Calculations on intermetallic ScRhIr6 in Fm-3m, #225 with r²SCAN yield a rigidity modulus of 189 GPa, a Young's modulus of elasticity of 471 GPa, a Poisson's ratio ν of 0.25, a calculated density of 18.6 g/cm^3, an incompressibility K of 309 GPa and an elastic anisotropy (universal index) of 0.27. With r²SCAN, we obtain for TiVMn2As4 in P2/m a rigidity modulus of 57.7 GPa, a Young's modulus of elasticity of 141 GPa, a Poisson's ratio ν of 0.23, a calculated density of 6.09 g/cm^3, an incompressibility K of 85.9 GPa and an elastic anisotropy (universal index) of 0.63. Calculations on WOF3 in P212121 with r2SCAN+U yield a rigidity modulus of 26.7 GPa, a Young's modulus of elasticity of 64.7 GPa, a Poisson's ratio ν of 0.21, a calculated density of 6.52 g/cm^3, an incompressibility K of 33.8 GPa and an elastic anisotropy (universal index) of 1.0. With r2SCAN+rVV10, we obtain for K2CuP3S9 in P21/c a rigidity modulus of 8.7 GPa, a Young's modulus of elasticity of 22.6 GPa, a Poisson's ratio ν of 0.30, a calculated density of 2.35 g/cm^3, an incompressibility K of 17.8 GPa and an elastic anisotropy (universal index) of 1.0. Calculations on intermetallic Mg3ZrNi8 in R3m, #160 with r²SCAN yield a rigidity modulus of 72.5 GPa, a Young's modulus of elasticity of 187 GPa, a Poisson's ratio ν of 0.29, a calculated density of 6.76 g/cm^3, an incompressibility K of 151 GPa and an elastic anisotropy (universal index) of 0.18. Calculations on MnCo2 in P-3m1 with r²SCAN yield a rigidity modulus of 84.0 GPa, a Young's modulus of elasticity of 215 GPa, a Poisson's ratio ν of 0.28, a calculated density of 8.08 g/cm^3, an incompressibility K of 162 GPa and an elastic anisotropy (universal index) of 1.9. With r²SCAN, we obtain for TaNbAuC (tantalum niobium gold carbide) in R3m, #160 a rigidity modulus of 75.3 GPa, a Young's modulus of elasticity of 202 GPa, a Poisson's ratio ν of 0.34, a calculated density of 13.5 g/cm^3, an incompressibility K of 214 GPa and an elastic anisotropy (universal index) of 0.06. Calculations on ZrRh6Si4 (zirconium rhodium silicide) in P-6m2, #187 with r²SCAN yield a rigidity modulus of 96.8 GPa, a Young's modulus of elasticity of 255 GPa, a Poisson's ratio ν of 0.32, a calculated density of 8.81 g/cm^3, an incompressibility K of 236 GPa and an elastic anisotropy (universal index) of 0.19. Calculations on Be2Sn2AsP3 in C2, #5 with r²SCAN yield a rigidity modulus of 52.9 GPa, a Young's modulus of elasticity of 129 GPa, a Poisson's ratio ν of 0.22, a calculated density of 4.30 g/cm^3, an incompressibility K of 76.1 GPa and an elastic anisotropy (universal index) of 0.34. Calculations on Sc2MgZrN (scandium magnesium zirconium nitride) in P4/mmm, #123 with r²SCAN yield a rigidity modulus of 81.3 GPa, a Young's modulus of elasticity of 195 GPa, a Poisson's ratio ν of 0.20, a calculated density of 3.99 g/cm^3, an incompressibility K of 108 GPa and an elastic anisotropy (universal index) of 0.07. Calculations on LaRhSbO6 in P312 with r²SCAN yield a rigidity modulus of 53.8 GPa, a Young's modulus of elasticity of 144 GPa, a Poisson's ratio ν of 0.34, a calculated density of 6.14 g/cm^3, an incompressibility K of 141 GPa and an elastic anisotropy (universal index) of 0.68. Calculations on C14H8Mn2N2O10 in P21/c with r2SCAN+rVV10 yield a rigidity modulus of 14.7 GPa, a Young's modulus of elasticity of 37.2 GPa, a Poisson's ratio ν of 0.27, a calculated density of 2.12 g/cm^3, an incompressibility K of 18.3 GPa and an elastic anisotropy (universal index) of 7.3. With r²SCAN, we obtain for Cu3O2(BO3) in P21/c, #14 a rigidity modulus of 46.1 GPa, a Young's modulus of elasticity of 117 GPa, a Poisson's ratio ν of 0.27, a calculated density of 5.20 g/cm^3, an incompressibility K of 63.6 GPa and an elastic anisotropy (universal index) of 4.5. Calculations on Zr3Ga in Pm-3n with r²SCAN yield a rigidity modulus of 54.1 GPa, a Young's modulus of elasticity of 139 GPa, a Poisson's ratio ν of 0.28, a calculated density of 6.85 g/cm^3, an incompressibility K of 105 GPa and an elastic anisotropy (universal index) of 0.11. Calculations on Y3ZnAl3Si2 in P-62m with r²SCAN yield a rigidity modulus of 56.1 GPa, a Young's modulus of elasticity of 139 GPa, a Poisson's ratio ν of 0.24, a calculated density of 4.43 g/cm^3, an incompressibility K of 88.8 GPa and an elastic anisotropy (universal index) of 0.38. Calculations on intermetallic Ba3Pt7Al2 in R-3m, #166 with r²SCAN yield a rigidity modulus of 43.5 GPa, a Young's modulus of elasticity of 115 GPa, a Poisson's ratio ν of 0.32, a calculated density of 12.4 g/cm^3, an incompressibility K of 110 GPa and an elastic anisotropy (universal index) of 0.18. Calculations on LiBeN in P21/c with r²SCAN yield a rigidity modulus of 70.6 GPa, a Young's modulus of elasticity of 171 GPa, a Poisson's ratio ν of 0.21, a calculated density of 1.97 g/cm^3, an incompressibility K of 89.9 GPa and an elastic anisotropy (universal index) of 1.8. Calculations on Sc2TaCo2 in Immm with r²SCAN yield a rigidity modulus of 42.3 GPa, a Young's modulus of elasticity of 113 GPa, a Poisson's ratio ν of 0.34, a calculated density of 7.68 g/cm^3, an incompressibility K of 115 GPa and an elastic anisotropy (universal index) of 0.91. Calculations on LaCo2GeP in I4mm with r²SCAN yield a rigidity modulus of 73.0 GPa, a Young's modulus of elasticity of 180 GPa, a Poisson's ratio ν of 0.23, a calculated density of 7.33 g/cm^3, an incompressibility K of 107 GPa and an elastic anisotropy (universal index) of 0.84. Calculations on intermetallic CaAu2ZnAl2 in P-3m1, #164 with r²SCAN yield a rigidity modulus of 31.3 GPa, a Young's modulus of elasticity of 82.9 GPa, a Poisson's ratio ν of 0.32, a calculated density of 7.88 g/cm^3, an incompressibility K of 72.2 GPa and an elastic anisotropy (universal index) of 0.99. With r²SCAN, we obtain for B2 LaMg in Pm-3m, #221 a rigidity modulus of 20.9 GPa, a Young's modulus of elasticity of 52.0 GPa, a Poisson's ratio ν of 0.25, a calculated density of 4.30 g/cm^3, an incompressibility K of 34.4 GPa and an elastic anisotropy (universal index) of 3.1. Calculations on intermetallic Ca5PdAg4 in P4/mmm, #123 with r²SCAN yield a rigidity modulus of 19.1 GPa, a Young's modulus of elasticity of 49.9 GPa, a Poisson's ratio ν of 0.31, a calculated density of 5.06 g/cm^3, an incompressibility K of 43.9 GPa and an elastic anisotropy (universal index) of 0.10. With r²SCAN, we obtain for La2OSeF2 in R-3m a rigidity modulus of 47.4 GPa, a Young's modulus of elasticity of 122 GPa, a Poisson's ratio ν of 0.29, a calculated density of 6.14 g/cm^3, an incompressibility K of 97.2 GPa and an elastic anisotropy (universal index) of 0.15. Calculations on intermetallic Ba8IrAu2Zn in P2/m, #10 with r²SCAN yield a rigidity modulus of 7.0 GPa, a Young's modulus of elasticity of 18.6 GPa, a Poisson's ratio ν of 0.33, a calculated density of 5.04 g/cm^3, an incompressibility K of 18.0 GPa and an elastic anisotropy (universal index) of 0.83. With r²SCAN, we obtain for Zn2RhF8 (zinc rhodium fluoride) in C2/m, #12 a rigidity modulus of 26.1 GPa, a Young's modulus of elasticity of 70.5 GPa, a Poisson's ratio ν of 0.35, a calculated density of 4.87 g/cm^3, an incompressibility K of 76.9 GPa and an elastic anisotropy (universal index) of 1.6. With r2SCAN+U, we obtain for Ni3Fe(PO4)4 in Pm, #6 a rigidity modulus of 55.9 GPa, a Young's modulus of elasticity of 130 GPa, a Poisson's ratio ν of 0.16, a calculated density of 3.93 g/cm^3, an incompressibility K of 64.4 GPa and an elastic anisotropy (universal index) of 0.25. Calculations on intermetallic Tb6Mn23 in Fm-3m, #225 with r²SCAN yield a rigidity modulus of 58.2 GPa, a Young's modulus of elasticity of 135 GPa, a Poisson's ratio ν of 0.16, a calculated density of 7.09 g/cm^3, an incompressibility K of 67.2 GPa and an elastic anisotropy (universal index) of 0.00. Calculations on SrCaAu2As2 (strontium calcium gold arsenide) in P-3m1, #164 with r²SCAN yield a rigidity modulus of 34.5 GPa, a Young's modulus of elasticity of 88.2 GPa, a Poisson's ratio ν of 0.28, a calculated density of 7.90 g/cm^3, an incompressibility K of 61.0 GPa and an elastic anisotropy (universal index) of 0.71. Calculations on intermetallic MoMnCo2 in P4/mmm, #123 with r²SCAN yield a rigidity modulus of 104 GPa, a Young's modulus of elasticity of 266 GPa, a Poisson's ratio ν of 0.28, a calculated density of 8.74 g/cm^3, an incompressibility K of 200 GPa and an elastic anisotropy (universal index) of 0.26. With r²SCAN, we obtain for intermetallic FeCo5 in C2/m, #12 a rigidity modulus of 79.6 GPa, a Young's modulus of elasticity of 211 GPa, a Poisson's ratio ν of 0.33, a calculated density of 8.83 g/cm^3, an incompressibility K of 205 GPa and an elastic anisotropy (universal index) of 2.9. Calculations on intermetallic CaAg2Al3 in P6/mmm, #191 with r²SCAN yield a rigidity modulus of 54.3 GPa, a Young's modulus of elasticity of 133 GPa, a Poisson's ratio ν of 0.23, a calculated density of 4.86 g/cm^3, an incompressibility K of 80.4 GPa and an elastic anisotropy (universal index) of 0.05. Calculations on Ni5(PO4)4 in P-1, #2 with r2SCAN+U yield a rigidity modulus of 43.0 GPa, a Young's modulus of elasticity of 110 GPa, a Poisson's ratio ν of 0.27, a calculated density of 3.91 g/cm^3, an incompressibility K of 72.7 GPa and an elastic anisotropy (universal index) of 2.0.